ordered GdAgSe₀.₅S₁.₅ in Cm by DFT-r2SCAN → shortest Ag–S distance 2.62 Å, shortest Ag–Se distance 2.68 Å, shortest Gd–S distance 2.77 Å
Zr2SnSb2 in P4/mbm by DFT-r2SCAN → shortest Zr–Sb distance 2.98 Å, shortest Zr–Sn distance 2.99 Å
Ru₂HfIn in P4/mmm by DFT-r2SCAN → shortest Ru–Hf distance 2.78 Å, shortest Ru–In distance 2.78 Å
MgInGaS₄ in I-4 by DFT-r2SCAN → shortest Ga–S distance 2.29 Å, shortest Mg–S distance 2.46 Å, shortest In–S distance 2.48 Å
Cs3BiCl6 in C2/c by r2SCAN+rVV10 → shortest Bi–Cl distance 2.69 Å, shortest Cs–Cl distance 3.34 Å
RbAg₂ICl₆ in P1 by r2SCAN+rVV10 → shortest I–Cl distance 2.45 Å, shortest Ag–Cl distance 2.48 Å, shortest Rb–Cl distance 3.20 Å
Ba₂GeSe in Cmcm by r2SCAN+rVV10 → shortest Ge–Ge bond length 2.71 Å, shortest Ba–Se distance 3.25 Å
LaAg₂F₆ in C2/m by DFT-r2SCAN → shortest Ag–F distance 2.19 Å, shortest La–F distance 2.33 Å
MgAl₆O₁₀ in Cm by DFT-r2SCAN → shortest Al–O distance 1.72 Å, shortest Mg–O distance 1.90 Å
Sr₂Mg₆IrPt in Fm-3m by DFT-r2SCAN → shortest Mg–Ir distance 2.53 Å, shortest Mg–Pt distance 2.55 Å, shortest Sr–Mg distance 3.59 Å
Fe3S8 in R-3 by DFT-r2SCAN → shortest S–S bond length 2.07 Å, shortest Fe–S distance 2.25 Å
Cu₂ZrGe in Cmcm by DFT-r2SCAN → shortest Cu–Cu bond length 2.45 Å, shortest Cu–Ge distance 2.48 Å, shortest Zr–Ge distance 2.77 Å
Nb₂Mn₃Al in P6₃/mmc by DFT-r2SCAN → shortest Mn–Mn bond length 2.41 Å, shortest Mn–Al distance 2.54 Å, shortest Nb–Mn distance 2.92 Å
PuRhH5 in Immm by DFT-r2SCAN → shortest Rh–H distance 1.66 Å, shortest Pu–H distance 2.42 Å
KHg₂MnCl₈ in P-1 by r2SCAN+U+rVV10 → shortest Mn–Cl distance 2.26 Å, shortest Hg–Cl distance 2.49 Å, shortest K–Cl distance 3.14 Å
ScNi in Pm-3m by DFT-r2SCAN → shortest Sc–Ni distance 2.72 Å